Computed values

Compound	System	Theory	Remark	Result
O vacancy with one extra H atom near the interface between (001)-oriented bixbyite In2O3 and an amorphous Al2O3 overlayer	5.2 Å into the amorphous Al2O3 from interface 1	HSE06	one site in one model; a nearby site is lower; a lower state of another sort isn't counted; a lower structure may be missing; the passivant doesn't stay bonded at the defect; includes a wider rearrangement of the stack; not checked against measurements	defect passivation energy for atom exchange with H2 molecules at a mid-gap Fermi level in bixbyite-type In2O3 (negative when exothermic) -4.88 eV
an O vacancy with added 2 H near the interface of amorphous SiO2 on amorphous InGaZnO4 (model 2)	6.6 Å into the amorphous InGaZnO4 from interface 1	HSE06	one site in one model; a nearby site is lower; a lower state of another sort isn't counted; a lower structure may be missing; the passivant doesn't stay bonded at the defect; includes a wider rearrangement of the stack; an unsure charge correction; not checked against measurements	passivation reaction energy at the midgap Fermi level of amorphous InGaZnO4, chemical potential set by H2 molecules (negative if exothermic) -6.82 eV
near-interfacial V_O defect with one H atom added, a-Al2O3 on a-InGaZnO4	0.6 Å into the amorphous Al2O3 from interface 1	r2SCAN	one site in one model; a lower structure may be missing; the passivant doesn't stay bonded at the defect; its depth differs with its charge; not checked against measurements	passivation reaction energy at the midgap Fermi level of amorphous InGaZnO4, chemical potential set by H2 molecules (negative if exothermic) -1.39 eV
O dangling bond (backed by one Si) with added H near the interface of SiO2 on Si(001)	4.0 Å into the amorphous SiO2 from interface 1	HISS	one site in one model; a lower structure may be missing; the same calculation in HSE06 missed its lab check	passivation reaction energy referenced to molecular H2 (EF at Si mid-gap, negative = exothermic) -1.97 eV